First-principles data

We ran HISS on gallium-site palladium in CuAu-I ordered In₀.₅Ga₀.₅As (M_tot = 0 μ_B at q = +1, M_tot = 1 μ_B at q = 0) (remark: such values missed their lab check) and found that its vertical emission energy if radiative (electron capture at charge +1) is 0.84 eV and its vertical photoionization energy (hole release from charge +1) is 0.11 eV.

When a free-standing fluorite-type CeO₂ (Fm-3m) nanosheet with (111) faces and 5 cation layers (51 Å² surface cell, 3 NH₃ added to each of the top and bottom faces) is calculated with r²SCAN+rVV10 (remark: not checked against measurements), the surface energy (mean of both faces, relative to the crystal and free NH3 at 0 K) is 0.5 J/m², the energy relative to the bulk cubic (fluorite, Fm-3m) phase and free NH3 at 0 K is 147.0 meV per cation and the energy change from the bare film (per NH3 taken up, negative if favorable) is -0.630 eV.

When the argon interstitial in α-quartz germanium dioxide [P3₁21] is calculated with HSE06 hybrid DFT (remark: the carriers may be the host's own; a lower state may be missing; the guest may have taken a host atom's site; the host's gap may be too narrow; this method missed its lab check), the transition level above valence band (+2/0) is 1.25 eV and the transition level below conduction band (+2/0) is 4.33 eV.

When an ordered monolayer of C6H6O (R-OH → RO* + H*, R = phenyl, H* on a surface anion) on bare AlN(10-10) (2.59 molecules per nm², 2 per cell) is calculated with rev-vdW-DF2 (remark: this kind of calculation missed its lab check; such tilts were far too large), the mean tilt of the tails from the surface normal is 64.5 degrees.

When the Sn(OH)Cl₃···H₂O precursor complex on the gas-phase protolysis pathway to Sn(OH)₂Cl₂ + HCl (total electron spin 0) is calculated with r²SCAN-D4//ωB97X-D3(BJ) (remark: not checked against measurements), the enthalpy at 298 K relative to the separated reactants is -46.4 kJ/mol.

When the hydrogen interstitial complexed with hafnium-site titanium in hafnium oxide [Pca2₁] (C1 geometry, q = -3) is calculated with PBEsol at r²SCAN's lattice, the mean distance from H to 2 Hf neighbours (for the defect's H) is 1.965 Å.

We ran r²SCAN-D4//ωB97X-D3(BJ) on a gas-phase intermediate on the protolysis route from Rh(CH₂CHCH₂)(CO)₂ + PH₃ to Rh(PH₂)(CO)₂ + CH₃CHCH₂ (S = 0, has the new Rh–P bond and the Rh–C bond to be cleaved, lacks the other reacting bonds) (remark: not checked against measurements) and found that its enthalpy at 298 K relative to the separated reactants is 15.4 kJ/mol.

When one He atom in a-Na₂Si₂O₅ (most favorable site in one cell, center to nearest glass atom 2.31 Å before insertion, shortest contact after insertion 2.35 Å for He–Na, no thermal motion) is calculated with r²SCAN+rVV10 (remark: a learned potential made the glass), the Bader charge of He is -0.02 e, the largest displacement of an atom of the glass is 0.06 Å and the strain energy of the glass is 0.01 eV.

We ran HSE06 hybrid DFT on W on Hf's site next to interstitial H in HfZrO4 [Pc] (net spin 1 μB at charge 0 and 2 μB at charge -1, in a metastable form at charge -1) and found that its mass-weighted displacement ΔQ between the charge states (0/-1) is 4.65 amu^½ Å and its largest displacement of an atom between the charge states (0/-1) is 0.59 Å.

We ran DD-r²SCAN on a vacancy complexed with substitutional magnesium in diamond (carbon) (M_tot = 2 μ_B at q = -2, M_tot = 1 μ_B at q = -3) (remark: an unsure charge correction; such values missed their lab check) and found that its relaxation energy (charge -2, from the geometry of charge -3) is 0.05 eV, its Huang Rhys factor (charge -2, from the geometry of charge -3) is 0.55, its effective phonon energy (charge -2, along the -2/-3 configuration coordinate) is 87 meV, its relaxation energy (charge -3, from the geometry of charge -2) is 0.05 eV, its Huang Rhys factor (charge -3, from the geometry of charge -2) is 0.55 and its effective phonon energy (charge -3, along the -2/-3 configuration coordinate) is 88 meV.

We ran r2SCAN meta-GGA on an O atom (bonded to 1 Ga and 2 Zn; 3.81 Å from the defect) at an O vacancy holding two H (charge 0; as two H on metals; the missing O was bonded to 1 Ga and 3 Zn; nearest metals Ga at 1.8 Å, Zn at 2.1 Å, Zn at 2.2 Å, Zn at 3.1 Å and Zn at 3.2 Å) in a-GaZnO (Ga:Zn = 1:2) (remark: not checked against measurements; a learned potential made the glass; includes a lasting rearrangement of the glass; with the core hole its sign may differ) and found that its initial-state O 1s binding-energy shift (relative to its element's mean in the defect-free film) is -0.06 eV and its initial-state O 1s binding-energy shift (relative to the same atom without the defect) is 0.02 eV.

When the reaction Ga-O-H* + ZnEt2 → Ga-O-ZnEt* + C2H6 (next cycle's ligand exchange; following O-H* + GaMe3 → O-GaMe2* + CH4 and then O-GaMe2* + H2O → O-GaMe(OH)* + CH4 and then O-GaMe(OH)* + H2O → O-Ga(OH)2* + CH4; the grafted Ga is bonded to one O and one OH of the surface) on α-cristobalite SiO₂(101) with a single-silanol surface concentration of 4.9 × 10¹⁴ cm⁻² (in-plane supercell area of 1.63 nm²) is calculated with RPBE//r²SCAN+rVV10 (remark: not checked against measurements; the starting surface has a lower form), the adsorption energy before reaction (negative if bound) is 0.15 eV, the reaction energy (from the separated reactants to the separated products) is -0.84 eV, the reaction energy (from the separated reactants to the adsorbed products, before desorption) is -0.62 eV and the desorption energy of the gaseous product is -0.22 eV.